Calculated properties

crystal, symmetry, case, theory, remark, result
Au1 In2 Ni1, P-3m1, -, r2SCAN+rVV10, -, density of states within about 0.2 eV of the Fermi level 0.399 states/eV per atom; mean Fermi velocity 9.016 10⁵ m/s
Hg1 Mg3 Se1 Te3, Amm2, -, MACE-MPA-0 (machine-learned potential), -, volume 33.1 Å³ per atom
Rb2Na2SeTe, P4mm, on the lattice of Cs2Na2SeTe, r²SCAN, -, computed smallest direct gap 2.246 eV
Al3 Cu2 Sr1, P6/mmm, cell parameters taken from SrAg₂Al₃, HSE, -, density of states within about 0.2 eV of the Fermi level 0.272 states/eV per atom
1T-PdSe₂, -, under 2 GPa pressure, vdW-DF-C09, -, lowest optical phonon at the zone centre (negative if imaginary) 123.6 cm⁻¹
Li2NaTaS4, P-42m, +3% biaxial strain in the (001) plane, HSE, -, computed band gap 4.18 eV
Ba2InBiO6, R-3, -, HSE, -, volume 15.0 Å³ per atom
N2 O1 Zr2, I4/mmm, -, LDA, doubtful, hole mass (harmonic mean over directions) 0.739 m_e